At the a mean-field microkinetic model on r2SCAN+rVV10//rev-vdW-DF2 (worse than guessing on published processes) level, thermal ALD of Mo on Mo(110) from MoF6, then CH3CH2OH (doses: 10 Pa for 2 s then 100 Pa for 10 s, with 5 s purges) (remark: this model missed its lab check; no growth of Mo, with solid MoF3 favoured; that may be false, as this functional puts deposition too far uphill) shows a net Mo growth per cycle (100 °C) of 0.00 atoms/nm², a net Mo growth per cycle (200 °C) of 0.00 atoms/nm², a net Mo growth per cycle (300 °C) of 0.00 atoms/nm² and a net Mo growth per cycle (400 °C) of 0.00 atoms/nm².